## amorphous titanium-oxygen (33.3 at.% Ti and 66.7 at.% O), B interstitial defect (B_i)
HSE06 results
remark: this method failed its lab check; a learned potential made the glass; the carrier often lies away from the defect
SD of the (+3/+2) level above E_V over sites: 0.16 eV
SD of the (+2/+1) level above E_V over sites: 0.14 eV
SD of the (+3/+1) level above E_V over sites: 0.12 eV

## amorphous hafnium-oxygen (33.3 at.% Hf and 66.7 at.% O), Fe interstitial defect (Fe_i)
HSE06 results
remark: this method failed its lab check; a learned potential made the glass
SD of the (+4/+3) level above E_V over sites: 0.46 eV